Computed values

Compound	Case	Functional	Remark	Result
amorphous In-Zn oxide (In:Zn = 1:1)	Zn atom (bonded to 4 O; 3.94 Å from the defect) at interstitial H (charge +1; as a hydroxyl; nearest metals In at 2.6 Å, In at 2.6 Å, In at 2.8 Å, Zn at 2.9 Å and Zn at 3.1 Å)	DFT-r2SCAN	not checked against measurements; a learned potential made the glass; without the cell's charged background, about 0.2 eV higher per unit of positive charge; with the core hole its sign may differ	initial-state zinc 1s core-electron binding energy minus its mean value in the film without defects -0.34 eV; ΔEB(Zn 1s, initial state) with respect to the same site in the defect-free cell -0.03 eV
a-Ga-Zn-O (cation ratio Ga:Zn = 5:1)	Zn atom (bonded to 5 O; to 4 O without the defect; 3.19 Å from the defect) at interstitial H (charge -1; as a hydroxyl; nearest metals Ga at 2.3 Å, Zn at 2.4 Å, Ga at 2.6 Å, Ga at 3.1 Å and Zn at 3.2 Å)	DFT-r2SCAN	not checked against measurements; a learned potential made the glass; metals trap two of the electrons; without the cell's charged background, about 0.2 eV higher per unit of positive charge; with the core hole its sign may differ	initial-state zinc 1s core-electron binding energy minus its mean value in the film without defects 0.02 eV; ΔEB(Zn 1s, initial state) with respect to the same site in the defect-free cell 0.11 eV
a-In-Zn-O (cation ratio In:Zn = 1:3)	Zn atom (bonded to 4 O; 3.38 Å from the defect) at an O vacancy with one H 3.2 Å away (charge -1; as H on metal; the missing O was bonded to 4 Zn; the metals nearest to the vacant site are Zn at 1.5 Å, Zn at 1.6 Å, Zn at 2.0 Å, Zn at 2.7 Å and Zn at 3.2 Å)	DFT-r2SCAN	not checked against measurements; a learned potential made the glass; it may ionize in a larger cell; metals trap two of the electrons, and in HSE06 such forms are almost never as stable as charge +1; without the cell's charged background, about 0.2 eV higher per unit of positive charge; with the core hole its sign may differ	initial-state zinc 1s core-electron binding energy minus its mean value in the film without defects 0.19 eV; ΔEB(Zn 1s, initial state) with respect to the same site in the defect-free cell -0.22 eV
amorphous In-Ga-Zn oxide (In:Ga:Zn = 1:3:6)	Zn atom (bonded to 4 O; to 5 O without the defect; 3.28 Å from the defect) at interstitial H (charge +1; as a hydroxyl; nearest metals Ga at 2.4 Å, Zn at 2.6 Å, Zn at 2.6 Å, Ga at 2.8 Å and Zn at 3.1 Å)	DFT-r2SCAN	not checked against measurements; a learned potential made the glass; without the cell's charged background, about 0.2 eV higher per unit of positive charge; with the core hole its sign may differ	initial-state zinc 1s core-electron binding energy minus its mean value in the film without defects 0.38 eV; ΔEB(Zn 1s, initial state) with respect to the same site in the defect-free cell 0.18 eV
a-Ga-Zn-O (cation ratio Ga:Zn = 1:1)	Zn atom (bonded to 4 O; 4.00 Å from the defect) at interstitial H (charge -1; as H on metal; nearest metals Ga at 1.6 Å, Zn at 2.1 Å, Ga at 2.9 Å, Zn at 3.0 Å and Zn at 3.3 Å)	DFT-r2SCAN	not checked against measurements; a learned potential made the glass; usually not the lowest form at this charge; without the cell's charged background, about 0.2 eV higher per unit of positive charge; with the core hole its sign may differ	initial-state zinc 1s core-electron binding energy minus its mean value in the film without defects 0.15 eV; ΔEB(Zn 1s, initial state) with respect to the same site in the defect-free cell 0.04 eV
a-InGaZnO (In:Ga:Zn = 1:2:1)	Zn atom (neighbours O at 1.96, 2.03, 2.09 and 2.17 Å; nearest metal Ga at 2.93 Å), no defects, quench #5	DFT-r2SCAN	not checked against measurements; a learned potential made the glass	initial-state zinc 1s core-electron binding energy minus its mean value in the film without defects 0.60 eV
a-InGaZnO (In:Ga:Zn = 1:1:4)	Zn atom (bonded to 4 O; 2.00 Å from the defect) at an O vacancy (charge +2; the missing O was bonded to 1 In and 3 Zn; nearest metals Zn at 1.8 Å, Zn at 2.0 Å, Zn at 2.2 Å, In at 2.4 Å and Ga at 3.5 Å)	DFT-r2SCAN	not checked against measurements; a learned potential made the glass; without the cell's charged background, about 0.2 eV higher per unit of positive charge; with the core hole its sign may differ	initial-state zinc 1s core-electron binding energy minus its mean value in the film without defects 0.88 eV; ΔEB(Zn 1s, initial state) with respect to the same site in the defect-free cell 0.69 eV
a-InGaZnO (In:Ga:Zn = 2:1:3)	Zn atom (bonded to 4 O; 2.98 Å from the defect) at interstitial H (charge -1; as a hydroxyl; nearest metals Zn at 2.5 Å, Ga at 2.7 Å, Zn at 2.7 Å, In at 2.9 Å and In at 2.9 Å)	DFT-r2SCAN	not checked against measurements; a learned potential made the glass; it may ionize in a larger cell; metals trap two of the electrons, and in HSE06 such forms are almost never as stable as charge +1; includes a lasting rearrangement of the glass; without the cell's charged background, about 0.2 eV higher per unit of positive charge; with the core hole its sign may differ	initial-state zinc 1s core-electron binding energy minus its mean value in the film without defects 0.03 eV; ΔEB(Zn 1s, initial state) with respect to the same site in the defect-free cell 0.13 eV
a-In-Zn-O (cation ratio In:Zn = 1:2)	Zn atom (bonded to 4 O; 2.32 Å from the defect) at interstitial H (charge +1; as a hydroxyl; nearest metals Zn at 2.3 Å, Zn at 2.5 Å, Zn at 2.5 Å, In at 2.6 Å and Zn at 2.7 Å)	DFT-r2SCAN	not checked against measurements; a learned potential made the glass; without the cell's charged background, about 0.2 eV higher per unit of positive charge; with the core hole its sign may differ	initial-state zinc 1s core-electron binding energy minus its mean value in the film without defects -0.25 eV; ΔEB(Zn 1s, initial state) with respect to the same site in the defect-free cell 0.00 eV
a-InGaZnO (In:Ga:Zn = 1:1:2)	Zn atom (bonded to 4 O; 3.73 Å from the defect) at interstitial H (charge -1; as a hydroxyl; nearest metals Ga at 2.3 Å, Ga at 2.4 Å, In at 2.8 Å, In at 2.8 Å and Zn at 2.9 Å)	DFT-r2SCAN	not checked against measurements; a learned potential made the glass; it may ionize in a larger cell; metals trap two of the electrons, and in HSE06 such forms are almost never as stable as charge +1; includes a lasting rearrangement of the glass; without the cell's charged background, about 0.2 eV higher per unit of positive charge; with the core hole its sign may differ	initial-state zinc 1s core-electron binding energy minus its mean value in the film without defects 0.31 eV; ΔEB(Zn 1s, initial state) with respect to the same site in the defect-free cell 0.34 eV
a-Ga-Zn-O (cation ratio Ga:Zn = 1:5)	Zn atom (bonded to 4 O; 3.07 Å from the defect) at an O vacancy holding one H (charge -1; as H on metal; the missing O was bonded to 4 Zn; nearest metals Zn at 1.6 Å, Zn at 1.8 Å, Zn at 2.1 Å, Zn at 2.3 Å and Zn at 3.1 Å)	DFT-r2SCAN	not checked against measurements; a learned potential made the glass; it may ionize in a larger cell; metals trap two of the electrons, and in HSE06 such forms are almost never as stable as charge +1; without the cell's charged background, about 0.2 eV higher per unit of positive charge; with the core hole its sign may differ	initial-state zinc 1s core-electron binding energy minus its mean value in the film without defects 0.25 eV; ΔEB(Zn 1s, initial state) with respect to the same site in the defect-free cell -0.03 eV
amorphous In-Ga-Zn oxide (In:Ga:Zn = 1:4:1)	Zn atom (neighbours O at 1.88, 2.03, 2.03 and 2.15 Å; nearest metal Ga at 2.82 Å; 2.36 Å from the defect) at an O vacancy (charge +2; the missing O was bonded to 1 Ga and 2 Zn; nearest metals Ga at 2.2 Å, Zn at 2.4 Å, Zn at 2.6 Å, Ga at 3.2 Å and Ga at 3.5 Å)	DFT-r2SCAN	not checked against measurements; a learned potential made the glass; includes a lasting rearrangement of the glass; without the cell's charged background, about 0.2 eV higher per unit of positive charge; with the core hole its sign may differ	initial-state zinc 1s core-electron binding energy minus its mean value in the film without defects 1.12 eV; ΔEB(Zn 1s, initial state) with respect to the same site in the defect-free cell 1.10 eV
a-InGaZnO (In:Ga:Zn = 2:1:2)	Zn atom (bonded to 4 O; 3.11 Å from the defect) at interstitial H (charge -1; as a hydroxyl; nearest metals Zn at 2.5 Å, In at 2.7 Å, In at 2.8 Å, In at 3.0 Å and Zn at 3.1 Å)	DFT-r2SCAN	not checked against measurements; a learned potential made the glass; metals trap two of the electrons, and in HSE06 such forms are almost never as stable as charge +1; includes a lasting rearrangement of the glass; without the cell's charged background, about 0.2 eV higher per unit of positive charge; with the core hole its sign may differ	initial-state zinc 1s core-electron binding energy minus its mean value in the film without defects -0.27 eV; ΔEB(Zn 1s, initial state) with respect to the same site in the defect-free cell 0.13 eV
a-InGaZnO (In:Ga:Zn = 1:3:2)	Zn atom (bonded to 4 O; 2.44 Å from the defect) at interstitial H (charge +1; as a hydroxyl; nearest metals Zn at 2.4 Å, In at 2.5 Å, Zn at 2.6 Å, Ga at 2.8 Å and Zn at 3.5 Å)	DFT-r2SCAN	not checked against measurements; a learned potential made the glass; without the cell's charged background, about 0.2 eV higher per unit of positive charge; with the core hole its sign may differ	initial-state zinc 1s core-electron binding energy minus its mean value in the film without defects 0.07 eV; ΔEB(Zn 1s, initial state) with respect to the same site in the defect-free cell 0.45 eV
a-Ga-Zn-O (cation ratio Ga:Zn = 2:1)	Zn atom (bonded to 4 O; to 5 O without the defect; 2.36 Å from the defect) at interstitial H (charge -1; as a hydroxyl; nearest metals Ga at 2.2 Å, Ga at 2.2 Å, Zn at 2.4 Å, Ga at 2.9 Å and Ga at 3.1 Å)	DFT-r2SCAN	not checked against measurements; a learned potential made the glass; metals trap two of the electrons; without the cell's charged background, about 0.2 eV higher per unit of positive charge; with the core hole its sign may differ	initial-state zinc 1s core-electron binding energy minus its mean value in the film without defects 0.51 eV; ΔEB(Zn 1s, initial state) with respect to the same site in the defect-free cell 0.31 eV
amorphous In-Zn oxide (In:Zn = 1:5)	Zn atom (bonded to 3 O and 1 H; to 4 O without the defect; 1.73 Å from the defect) at an O vacancy holding one H (charge +1; as H on metal; the missing O was bonded to 1 In and 3 Zn; nearest metals Zn at 2.1 Å, Zn at 2.2 Å, Zn at 2.4 Å, In at 2.4 Å and Zn at 3.1 Å)	DFT-r2SCAN	not checked against measurements; a learned potential made the glass; without the cell's charged background, about 0.2 eV higher per unit of positive charge; with the core hole its sign may differ	initial-state zinc 1s core-electron binding energy minus its mean value in the film without defects 0.47 eV; ΔEB(Zn 1s, initial state) with respect to the same site in the defect-free cell 0.42 eV
amorphous InGaZnO4 of low density (4.75 g/cm³)	Zn atom (bonded to 4 O; 3.60 Å from the defect) at an O vacancy (charge +2; the missing O was bonded to 3 In and 1 Ga; nearest metals In at 2.0 Å, In at 2.2 Å, Ga at 2.4 Å, In at 2.8 Å and Zn at 3.6 Å)	DFT-r2SCAN	not checked against measurements; a learned potential made the glass; includes a lasting rearrangement of the glass; without the cell's charged background, about 0.2 eV higher per unit of positive charge; with the core hole its sign may differ	initial-state zinc 1s core-electron binding energy minus its mean value in the film without defects 0.50 eV; ΔEB(Zn 1s, initial state) with respect to the same site in the defect-free cell 0.32 eV
a-InGaZnO (In:Ga:Zn = 5:1:6)	Zn atom (bonded to 4 O; 3.23 Å from the defect) at interstitial H (charge -1; as H on metal; nearest metals Zn at 1.6 Å, In at 2.0 Å, Zn at 2.4 Å, Zn at 2.6 Å and Zn at 3.2 Å)	DFT-r2SCAN	not checked against measurements; a learned potential made the glass; usually not the lowest form at this charge; includes a lasting rearrangement of the glass; without the cell's charged background, about 0.2 eV higher per unit of positive charge; with the core hole its sign may differ	initial-state zinc 1s core-electron binding energy minus its mean value in the film without defects -0.05 eV; ΔEB(Zn 1s, initial state) with respect to the same site in the defect-free cell 0.21 eV
a-Ga-Zn-O (cation ratio Ga:Zn = 1:2)	Zn atom (bonded to 4 O; 3.68 Å from the defect) at an O vacancy (charge 0; the missing O was bonded to 2 Ga and 1 Zn; nearest metals Zn at 1.5 Å, Ga at 1.9 Å, Ga at 2.4 Å, Ga at 2.9 Å and Zn at 3.2 Å)	DFT-r2SCAN	not checked against measurements; a learned potential made the glass; includes a lasting rearrangement of the glass; with the core hole its sign may differ	initial-state zinc 1s core-electron binding energy minus its mean value in the film without defects 0.07 eV; ΔEB(Zn 1s, initial state) with respect to the same site in the defect-free cell 0.16 eV